DFT results

formula	symmetry	system	method	remark	result
HfZrTi2O8	Pm, no. 6	under uniaxial strain of +2% in the [001] direction	MACE-MPA-0+D3(BJ) (machine-learned potential)	-	strain-induced change in total energy 1.024 meV per atom; uniaxial tensile stress (negative in compression) 0.880 GPa
hexagonal diamond Si	P63/mmc	-1.5% biaxial strain in the (0001) plane	MACE-MPA-0 (machine-learned potential)	-	strain-induced change in total energy 6.108 meV per atom; direction-averaged in-plane stress σip (positive for tension) -3.244 GPa
monoclinic Ga2O3	-	under biaxial strain of +2% in the (100) plane, other dimensions fixed	DFT (PBEsol)	-	strain-induced change in total energy 9.522 meV per atom; direction-averaged in-plane stress σip (positive for tension) 7.304 GPa
wurtzite InSb	-	under +1.5% shear between [0001] and [11-20]	r2SCAN meta-GGA	-	strain-induced change in total energy 0.404 meV per atom; shear stress component 0.252 GPa
W2MoSi6	C222, no. 21	under uniaxial strain of +3% in the [100] direction	DFT (PBE)	-	strain-induced change in total energy 12.92 meV per atom; uniaxial tensile stress (negative in compression) 9.827 GPa
diamond cubic Sn	-	-0.75% (001) biaxial strain	PET-OMat-S (machine-learned potential)	-	strain-induced change in total energy 0.695 meV per atom; direction-averaged in-plane stress σip (positive for tension) -0.388 GPa
Ba3ZrTi2O9	P4mm	+2% biaxial strain in the (001) plane, other dimensions held	DFT (PBEsol)	-	strain-induced change in total energy 12.25 meV per atom; direction-averaged in-plane stress σip (positive for tension) 7.247 GPa
C	-	sheet, +1% in-plane biaxial strain	MACE-MPA-0 (machine-learned potential)	-	strain-induced change in total energy 5.326 meV per atom; mean normal membrane stress (tension positive) 3.238 N/m
TaMo	Pm-3m, no. 221	under biaxial strain of +1.5% in the (111) plane, other dimensions fixed	EAM (force field)	-	strain-induced change in total energy 11.50 meV per atom; direction-averaged in-plane stress σip (positive for tension) 7.094 GPa
CoNiSi4	R-3m, no. 166	-2% (10-10) biaxial strain	CHGNet 0.3.0 (machine-learned potential)	-	strain-induced change in total energy 2.371 meV per atom; direction-averaged in-plane stress σip (positive for tension) -2.045 GPa
Al2PAs	Cm, no. 8	under uniaxial strain of +1% in the [100] direction	LAK	doubtful: it includes the strain energy of another functional's geometry	strain-induced change in total energy -0.346 meV per atom
Ba2ZrTiO6	P4/mmm	-1.5% biaxial strain in the (110) plane, other dimensions held	DFT (PBE)	-	strain-induced change in total energy 8.300 meV per atom; direction-averaged in-plane stress σip (positive for tension) -6.178 GPa
GaSbSe3	-	sheet, +1% biaxial strain in its plane	DFT (PBE)	-	strain-induced change in total energy 1.808 meV per atom; mean normal membrane stress (tension positive) 1.361 N/m
YSiGeNbS8	I-4m2	-3% biaxial strain in the (001) plane, other dimensions held	MACE-MPA-0 (machine-learned potential)	-	strain-induced change in total energy 16.75 meV per atom; direction-averaged in-plane stress σip (positive for tension) -4.380 GPa
Ba2Si	Fm-3m, no. 225	+1.5% (001) biaxial strain	rSCAN	-	strain-induced change in total energy 3.289 meV per atom; direction-averaged in-plane stress σip (positive for tension) 0.805 GPa
Sr2RuSnO6	I4/m, no. 87	under uniaxial strain of +1.6% in the [001] direction	SevenNet-0 (machine-learned potential)	-	strain-induced change in total energy 1.712 meV per atom; uniaxial tensile stress (negative in compression) 2.534 GPa
alpha-Ti3AlC2	-	under uniaxial strain of +1.5% in the [0001] direction	PET-MAD-S 1.6 (machine-learned potential)	-	strain-induced change in total energy 2.420 meV per atom; uniaxial tensile stress (negative in compression) 4.047 GPa
Mn2Fe2CoNi3	P4mm, no. 99	under biaxial strain of +3% in the (001) plane, other dimensions fixed	MEAM (force field)	-	strain-induced change in total energy 22.85 meV per atom; direction-averaged in-plane stress σip (positive for tension) 9.767 GPa
PbCdSeTe	R3m, no. 160	uniaxial [11-20] strain of +3%, laterally clamped	r2SCAN meta-GGA	-	strain-induced change in total energy 5.477 meV per atom; uniaxial tensile stress (negative in compression) 2.098 GPa
rock-salt ZnO	-	+2% (111) biaxial strain	DFT (PBE)	-	strain-induced change in total energy 6.986 meV per atom; direction-averaged in-plane stress σip (positive for tension) 5.588 GPa
CrOsO6	P4/mbm	+1% biaxial strain in the (001) plane	PET-OMat-S (machine-learned potential)	-	strain-induced change in total energy 1.634 meV per atom; direction-averaged in-plane stress σip (positive for tension) 2.380 GPa
WMoN	I4_1md, no. 109	under uniaxial strain of +2% in the [110] direction	PET-MAD-S 1.6 (machine-learned potential)	-	strain-induced change in total energy 4.721 meV per atom; uniaxial tensile stress (negative in compression) 6.146 GPa
Sn4S7Se	P3m1	+3% uniaxial strain along [0001]	PET-OMat-S+D3(BJ) (machine-learned potential)	-	strain-induced change in total energy 1.466 meV per atom; uniaxial tensile stress (negative in compression) 0.670 GPa
BaSrZrSnO6	F-43m, no. 216	under uniaxial strain of +1.5% in the [001] direction	DFT (PBEsol)	-	strain-induced change in total energy 2.582 meV per atom; uniaxial tensile stress (negative in compression) 3.765 GPa
Y3AlO6	R3, no. 146	-0.8% (0001) biaxial strain	CHGNet 0.3.0 (machine-learned potential)	-	strain-induced change in total energy 1.476 meV per atom; direction-averaged in-plane stress σip (positive for tension) -2.300 GPa
NaLiTaNbO6	R3	+3.6% biaxial strain in the (0001) plane	PET-MAD-S 1.6+D3(BJ) (machine-learned potential)	-	strain-induced change in total energy 19.48 meV per atom; direction-averaged in-plane stress σip (positive for tension) 7.196 GPa
t-ZrO2	-	-1.5% (001) biaxial strain	rigid-ion Morse (force field)	doubtful	strain-induced change in total energy 11.98 meV per atom; direction-averaged in-plane stress σip (positive for tension) -11.93 GPa
In2AlN3	P3m1, no. 156	+2% (0001) biaxial strain	MACE-MPA-0+D3(BJ) (machine-learned potential)	-	strain-induced change in total energy 8.104 meV per atom; direction-averaged in-plane stress σip (positive for tension) 4.580 GPa
Li2GaAlO4	Pc	+1% biaxial strain in the (001) plane	MACE-MPA-0+D3(BJ) (machine-learned potential)	-	strain-induced change in total energy 1.163 meV per atom; direction-averaged in-plane stress σip (positive for tension) 1.747 GPa
BaPbZr2O6	I4mm	+1.6% biaxial strain in the (001) plane	PET-OMAD-S (machine-learned potential)	-	strain-induced change in total energy 6.129 meV per atom; direction-averaged in-plane stress σip (positive for tension) 4.173 GPa
Ge3Si2	R3m, no. 160	+1.5% (100) biaxial strain	Tersoff (force field)	-	strain-induced change in total energy 5.777 meV per atom; direction-averaged in-plane stress σip (positive for tension) 2.766 GPa
HfTiO4	Pmn2_1, no. 31	+0.75% (001) biaxial strain	DFT (PBE)	-	strain-induced change in total energy 0.642 meV per atom; direction-averaged in-plane stress σip (positive for tension) 0.729 GPa